Calculated properties

Q: What does G0W0 with the Wannier-Mott model (from r²SCAN) give for In2PbO5 (space group Cmcm, orthorhombic) (remark: estimated for the indirect exciton, with the direct one at 1.80 eV, and with the binding by the Wannier-Mott model)?
A: The computed optical bandgap at the G0W0/BSE level is 1.62 eV.

Q: What does G0W0 with the Wannier-Mott model (from r²SCAN) give for ordered In1.5Ga0.5O3 (space group Ia-3, cubic) (remark: with the binding by the Wannier-Mott model)?
A: The computed optical bandgap at the G0W0/BSE level is 2.92 eV and the lowest direct exciton energy (G0W0+BSE) is 3.00 eV.

Q: What does G0W0 with the Bethe-Salpeter equation (from r²SCAN) give for monoclinic Sr2SiO4?
A: The computed optical bandgap at the G0W0/BSE level is 6.84 eV, the lowest direct exciton energy (G0W0+BSE) is 6.87 eV and the computed exciton binding energy included in the optical gap is 0.66 eV.

Task: estimate the G0W0 with the Bethe-Salpeter equation (from r²SCAN) result for Ta2ThO7 (space group C2/m, monoclinic).
Answer: computed optical bandgap at the G0W0/BSE level 4.18 eV, lowest direct exciton energy (G0W0+BSE) 4.18 eV and computed exciton binding energy included in the optical gap 0.41 eV

Q: What does G0W0 with the Bethe-Salpeter equation (from r²SCAN) give for zinc-blende AlN (remark: estimated for the indirect exciton, with the direct one at 6.08 eV)?
A: The computed optical bandgap at the G0W0/BSE level is 5.13 eV.
Measurements on it find a band gap of 5.34 eV (zincblende).

Task: estimate the G0W0 with the Bethe-Salpeter equation (from r²SCAN) result for Hf2Na5F13 (space group C2/m, monoclinic).
Answer: computed optical bandgap at the G0W0/BSE level 9.16 eV, lowest direct exciton energy (G0W0+BSE) 9.18 eV and computed exciton binding energy included in the optical gap 2.34 eV

Task: estimate the G0W0 with the Bethe-Salpeter equation (from r²SCAN) result for sanbornite (BaSi2O5) (remark: estimated for the indirect exciton, with the direct one at 7.28 eV).
Answer: computed optical bandgap at the G0W0/BSE level 7.11 eV

Task: estimate the G0W0 with the Wannier-Mott model (from r²SCAN) result for MgGeAs2 (space group I-42d) (remark: with the binding by the Wannier-Mott model).
Answer: computed optical bandgap at the G0W0/BSE level 1.69 eV and lowest direct exciton energy (G0W0+BSE) 1.69 eV

Q: What does G0W0 with the Bethe-Salpeter equation (from r²SCAN) give for GaOF (space group P4_12_12, tetragonal)?
A: The computed optical bandgap at the G0W0/BSE level is 5.83 eV, the lowest direct exciton energy (G0W0+BSE) is 5.83 eV and the computed exciton binding energy included in the optical gap is 0.55 eV.

Task: estimate the G0W0 with the Bethe-Salpeter equation (from r²SCAN) result for InNbO4 (space group P2/c) (remark: estimated for the indirect exciton, with the direct one at 4.55 eV).
Answer: computed optical bandgap at the G0W0/BSE level 4.43 eV

Q: What does G0W0 with the Wannier-Mott model (from r²SCAN) give for Cd3BeS4 (space group I-42m) (remark: with the binding by the Wannier-Mott model)?
A: The computed optical bandgap at the G0W0/BSE level is 2.99 eV and the lowest direct exciton energy (G0W0+BSE) is 2.99 eV.

Task: estimate the G0W0 with the Bethe-Salpeter equation (from r²SCAN) result for Mo3Cs2O10 (space group C2/c, monoclinic).
Answer: computed optical bandgap at the G0W0/BSE level 3.60 eV, lowest direct exciton energy (G0W0+BSE) 3.67 eV and computed exciton binding energy included in the optical gap 2.34 eV

Q: What does G0W0 with the Bethe-Salpeter equation (from r²SCAN) give for ordered SrSe0.5S0.5 (space group R-3m, rhombohedral) (remark: estimated for the indirect exciton, with the direct one at 4.37 eV, and with another exciton's binding energy)?
A: The computed optical bandgap at the G0W0/BSE level is 3.82 eV.

Task: estimate the G0W0 with the Bethe-Salpeter equation (from r²SCAN) result for HfCs2F6 (space group P-3m1, trigonal).
Answer: computed optical bandgap at the G0W0/BSE level 9.27 eV, lowest direct exciton energy (G0W0+BSE) 9.27 eV and computed exciton binding energy included in the optical gap 2.73 eV

Q: What does G0W0 with the Bethe-Salpeter equation (from r²SCAN) give for SrSiO3 (space group P-1, triclinic)?
A: The computed optical bandgap at the G0W0/BSE level is 6.86 eV, the lowest direct exciton energy (G0W0+BSE) is 6.86 eV and the computed exciton binding energy included in the optical gap is 0.70 eV.

Q: What does G0W0 with the Bethe-Salpeter equation (from r²SCAN) give for ZnBaO2 (space group P3_121, trigonal)?
A: The computed optical bandgap at the G0W0/BSE level is 4.07 eV, the lowest direct exciton energy (G0W0+BSE) is 4.08 eV and the computed exciton binding energy included in the optical gap is 0.32 eV.